DFT results

Calculations on TiGeSi (space group F222) with r²SCAN yield a computed band gap of 0.00 eV.
Calculations on Ag₃Au₃InSn (space group P6̄m2) (3 + 3 superlattice) with r²SCAN yield a volumetric mass density of 12.72 g/cm^3, a mean NN distance of 2.923 Å, a lattice constant a of 6.059 Å, a c lattice constant of 14.15 Å, a mean separation ⟨d⟩ between tin and its 12 closest neighbors of 2.998 Å and a mean separation ⟨d⟩ between indium and its 12 closest neighbors of 2.982 Å.
Calculations on MoGeSi (space group Cmmm) with PET-OMat-S (machine-learned potential) yield an elastic-constant Debye temperature TD of 583.6 K.
Calculations on AgCu₃Ni₂Al₂ (space group Pmm2) with SevenNet-l3i5 (machine-learned potential) yield an elastic-constant Debye temperature TD of 316.1 K.
Calculations on a free-standing 2D crystal of Bi₂Te₃ (two layers, turned 180°, Te over a deeper Te) with HSE yield a computed band gap of 0.98 eV.
With GGA-PBE, we obtain for Li₂CuGe (space group F4̄3m) a lattice constant a of 5.971 Å, a volumetric mass density of 4.681 g/cm^3, a mean NN distance of 2.586 Å and a mean separation ⟨d⟩ between germanium and its 8 closest neighbors of 2.586 Å.
With PBEsol+D3(BJ), we obtain for Ga₃SbPAs (space group Pmm2) (1 + 1 superlattice) a ΔEf of -0.19 eV per atom.
With GGA-PBE, we obtain for CoPd (space group P6̄m2) a magnetic moment of 1.12 μB per atom. When CoPd (Fm-3m) is measured, the saturation moment per atom is 1.16 μB (extrapolated to 0 K and infinite field, magnetic induction).
With optB88-vdW, we obtain for Sr₂N (space group R3̄m) an atomic volume of 29.1 Å³ per atom.
Calculations on ordered WHf₀.₅Ti₀.₅O₄ (space group Pmmm) (1 + 1 superlattice) with GGA-PBEsol yield a density of states within about 0.4 eV of the Fermi energy of 0.611 states/eV per atom.
Calculations on a free-standing 2D crystal of InSe with PBE+D3 yield a CBM depth below vacuum of 4.43 eV.
With r²SCAN, we obtain for ordered SnTe₀.₂₅Se₀.₂₅S₁.₅ (space group C2) (2 + 2 superlattice) a volumetric mass density of 3.895 g/cm^3, a mean NN distance of 2.453 Å, a lattice constant a of 11.60 Å, a b-axis length of 5.967 Å, a c lattice constant of 21.53 Å and a conventional-cell β of 91.24 deg.
With SevenNet-l3i5 (machine-learned potential), we obtain for TiSnSe₄ (space group P222₁) (2 + 2 superlattice) a Voigt–Reuss–Hill shear modulus of 3.69 GPa, a VRH Young's modulus of 9.82 GPa, a Poisson's ratio from the Hill-averaged bulk and shear moduli of 0.329, an aggregate compressional wave velocity VP of 1.891 km s⁻¹, a speed of sound (shear waves, polycrystal) of 0.954 km s⁻¹ and an elastic-constant Debye temperature TD of 99.37 K.
With GGA-PBEsol, we obtain for TiWV₂O₈ (space group P2) (2 + 2 superlattice) an atomic volume of 10.2 Å³ per atom.
Calculations on a free-standing 2D crystal of MoTe₂ (two layers, turned 180°, Te over Te) with r²SCAN+rVV10 yield a lattice constant a of 3.542 Å, a mean NN distance of 2.723 Å, a thickness between the outermost atoms of 11.44 Å and a spacing d between monolayer centers in the bilayer of 7.840 Å.
With PET-OMat-S (machine-learned potential), we obtain for CsGeI₂Br (space group Pmmm) a ΔEf of -1.01 eV per atom.